Computed values

With ωB97X-D3(BJ), we obtain for gaseous Ni(CO)2(NMe3)⁻ (doublet, anion of: dicarbonyl(trimethylamine)nickel) (remark: more diffuse functions might bind the anion more; the ion is at best metastable) a Ni-C distance (center to ligand) of 1.748 Å, a Ni-N distance of 2.161 Å, a C-Ni-C angle of 137 degrees and a C-Ni-N angle of 112 degrees. Calculations on H_S point defect in suspended monolayer 1T-ZrS2 with r²SCAN+rVV10 with spin–orbit coupling (remark: a shallow level, mostly set by the cell's size; depends on the cell's size; such values missed their lab check) yield a transition level above valence band (+1/0) of 1.29 eV, a transition level below conduction band (+1/0) of 0.20 eV and a transition level relative to the vacuum level (+1/0) of -5.46 eV. With RPBE ΔSCF on r²SCAN+rVV10 geometries, we obtain for an F atom (bonded to C; one of 6 alike) of gaseous (hexafluoroacetylacetonato)(vinyltrimethylsilane)copper (Cu(hfac)(vtms)) (one molecule in free space) (remark: its lab check passed, but lacked some of these elements) a core-level F 1s binding energy (from the vacuum level, calibrated to one measured line) of 693.64 eV and a core-level F 1s binding-energy shift (relative to F bonded to H in gaseous HF) of -0.67 eV. Calculations on the aqueous-phase hydrolysis of the Ge-O linkage by water in the GeCl3-OGeH3 cluster representing GeO2 (extra explicit H2O: 3, medium: pure water, mechanism: associative) with ωB97M-V/SMD//B3LYP-D4 (remark: this method missed its lab check; in ωB97M-V/SMD it lies below a neighboring minimum, so is no barrier from that side) yield a Gibbs energy of the third transition state relative to the separated reactants (H transfer, 25 °C) of 25.1 kJ/mol.